## reaction C2H4* → 2 CH2* on Al/Cu-terminated η2-CuAl(001) (axes b < c < a)
RPBE//rev-vdW-DF2 results
remark: a much lower path may exist
activation energy from the adsorbed reactant: 2.37 eV
TS energy vs. gas-phase reactant: 1.56 eV

## antipolar orthorhombic (Pbca) Hf0.5Zr0.5O2 with Ba on 3.12% of the cation sites and compensating vacancies on 1.56% of the O sites, clamped to the polar phase's (001) plane at -2% biaxial strain, in its own lowest orientation, one quasi-random Zr16Hf15BaO63 cell
DFT (PBEsol) results
remark: not checked against measurements
relative energy with respect to the ferroelectric Pca2_1 film: -42.7 meV per formula unit

## wurtzite AlN (P63mc), Hf on Al's site next to Mg on Al's site, in its lowest form at each charge
HSE06 hybrid DFT results
remark: its two charges lie on unlike sites or axes; not checked against measurements
(+1/0) thermodynamic transition level above the valence band edge: 0.24 eV
linear pressure coefficient of ε(+1/0) − E_VBM: -6 meV/GPa
shift per unit pressure of the (+1/0) trap depth measured from the conduction band edge, EC − ET: 49 meV/GPa

## monoclinic (P21/c) ZrO2 with Tb on 6.25% of the cation sites and compensating vacancies on 1.56% of the O sites, stress-free, one quasi-random Zr30Tb2O63 cell
r2SCAN+rVV10 results
remark: not checked against measurements
energy difference from the polar Pca2_1 phase, E − E(Pca2_1): -23.5 meV per formula unit

## α-cristobalite SiO2(101) with 4.9 single silanols per nm², reaction Ga-O-H* + Zr(NMe2)4 → Ga-O-Zr(NMe2)3* + HNMe2 (next cycle's ligand exchange; following O-H* + GaMe3 → O-GaMe2* + CH4 and then O-GaMe2* + H2O → O-GaMe(OH)* + CH4 and then O-GaMe(OH)* + H2O → O-Ga(OH)2* + CH4; the grafted Ga is bonded to one O and one OH of the surface), 1.63 nm² cell
r2SCAN+rVV10 results
remark: not checked against measurements; other bonds change too; the starting surface has a lower form
reaction energy with reactants and products at infinite separation: -1.36 eV
pre-desorption reaction energy E_rxn (vs. separated reactants): -3.17 eV
energy change on desorption of the product molecule (adsorbed → gas): 1.81 eV

## beta-Si3N4 (P63/m), K on Si's site, charge -3, K relaxed off the site, like an interstitial beside a vacancy, no free-carrier scattering, 1e20 defects/cm³, averaged over directions
PBEsol (partly with r2SCAN force constants) + T-matrix and Boltzmann transport results
remark: the same calculation in r2SCAN missed its lab check on dopants that give free carriers; this method makes the pure crystal's conductivity far too high; rough, as a distortion around the defect is nearly unstable
lattice thermal conductivity at 300 K with defect scattering from the mass difference only: 153 W/m-K

## Ti at the Σ = 19 (331)[1-10] symmetric tilt boundary in face-centered cubic Cu, taking the place of copper atoms, 3.59 solute atoms per square nanometre
LAK + Landauer transport results
remark: the same calculation in r2SCAN missed its lab check on pure metals' clean boundaries; may not be converged
additional specific resistance due to the solute: 0.283 fΩ m²
specific resistance: 0.547 fΩ m²
average electron reflection coefficient: 38.7 %
area-normalized Landauer conductance: 0.7082 ×10¹⁵ S/m²

## A-type La2O3, N(O)–Si(La) pair, charge +1, spin 1/2, on the O site with 6 La at a mean 2.73 Å, about Cs symmetry, nucleus: O with 4 La at 2.33 to 2.41 Å, 3.0 Å from the atom with the most spin, mean of 2 alike
r2SCAN on HSE06 geometries results
remark: this charge is never the stable one
¹⁷O NQCC: 0.28 MHz
spin-up minus spin-down electron count in the atom's Voronoi cell: 0.004 electrons